DFT results

Compound  Symmetry  Case  Functional  Remark  Result
HfSSe  -  sheet  DFT (PBE)  -  mean distance to the nearest neighbour 2.599 Å; height between the outermost atoms 3.015 Å; lattice constant a 3.711 Å; mean distance from the Hf site to its 6 nearest neighbours 2.621 Å
TaBaO3  Pm-3m, no. 221  (111) in-plane biaxial strain of +2%, no out-of-plane cell relaxation  r2SCAN meta-GGA  -  mean distance to the nearest neighbour 2.243 Å; shortest distance from Ta to its first shell of neighbours 2.075 Å; longest distance from Ta to its first shell of neighbours 2.075 Å
Mg2Sn3O5  R3m  on the lattice of Mg2Zn3O5  DFT (PBEsol)  -  mean distance to the nearest neighbour 2.094 Å; mean distance from the Sn site to its 4 nearest neighbours 2.179 Å
HfMoO5  C2/m  -2.4% uniaxial strain along [100], other dimensions held  DFT (PBEsol)  -  mean distance to the nearest neighbour 1.863 Å; shortest distance from Mo to its first shell of neighbours 1.779 Å; longest distance from Mo to its first shell of neighbours 1.949 Å
GeCO4  P4/nbm, no. 125  constrained to the SnCO4 lattice  DFT (PBE)  -  mean distance to the nearest neighbour 1.549 Å; mean distance from the Ge site to its 8 nearest neighbours 2.251 Å
ordered CaZr0.5Ti0.5O3  P4/mmm, no. 123  constrained to the Pb2ZrTiO6 lattice  DFT (PBEsol)  -  mean distance to the nearest neighbour 2.149 Å; mean distance from the Ca site to its 12 nearest neighbours 2.851 Å
MoZrN2  R-3m, no. 166  [11-20]–[0001] shear strain: +1.8%  DFT (PBE)  -  mean distance to the nearest neighbour 2.211 Å; shortest distance from N to its first shell of neighbours 2.207 Å; longest distance from N to its first shell of neighbours 2.253 Å
HfSrTe6  -  sheet, biaxial in-plane strain ε = +4%  DFT (PBEsol)  -  mean distance to the nearest neighbour 3.092 Å; height between the outermost atoms 8.886 Å; shortest distance from Te to its first shell of neighbours 2.893 Å
Ga5InAs6  Pmm2, no. 25  [001]–[100] shear strain: +4.5%  DFT (PBEsol)  -  mean distance to the nearest neighbour 2.453 Å; shortest distance from As to its first shell of neighbours 2.436 Å; longest distance from As to its first shell of neighbours 2.615 Å
ordered W0.5Mo0.5O3  Imma, no. 74  [010]–[001] shear strain: +5.4%  r2SCAN meta-GGA  -  mean distance to the nearest neighbour 1.811 Å; shortest distance from Mo to its first shell of neighbours 1.718 Å; longest distance from Mo to its first shell of neighbours 1.898 Å
WZn3N4  Pmn21, no. 31  (100) in-plane biaxial strain of -3.6%, no out-of-plane cell relaxation  DFT (PBEsol)  -  mean distance to the nearest neighbour 1.896 Å; shortest distance from W to its first shell of neighbours 1.847 Å; longest distance from W to its first shell of neighbours 1.867 Å
perovskite-type Mn4C  -  (111) in-plane biaxial strain of -3%, no out-of-plane cell relaxation  DFT (PBE)  doubtful  mean distance to the nearest neighbour 1.996 Å; shortest distance from Mn to its first shell of neighbours 1.849 Å; longest distance from Mn to its first shell of neighbours 2.641 Å
Ni5Ge3  C2/c, no. 15  under uniaxial strain of +2% in the [001] direction, other dimensions fixed  DFT (PBEsol)  -  mean distance to the nearest neighbour 2.364 Å; shortest distance from Ni to its first shell of neighbours 2.334 Å; longest distance from Ni to its first shell of neighbours 2.850 Å
trigonal tellurium  -  under uniaxial strain of +2% in the [11-20] direction, other dimensions fixed  PBE+D3(BJ)  -  mean distance to the nearest neighbour 2.911 Å; shortest distance from Te to its first shell of neighbours 2.911 Å; longest distance from Te to its first shell of neighbours 2.916 Å
SrBrI  -  sheet  DFT (PBEsol)  -  mean distance to the nearest neighbour 3.118 Å; height between the outermost atoms 3.343 Å; lattice constant a 4.618 Å; mean distance from the Sr site to its 6 nearest neighbours 3.150 Å
InGe2SbS5  -  sheet, biaxial in-plane strain ε = +3.6%  r2SCAN meta-GGA  -  mean distance to the nearest neighbour 2.684 Å; height between the outermost atoms 12.04 Å; shortest distance from S to its first shell of neighbours 2.559 Å; longest distance from S to its first shell of neighbours 2.924 Å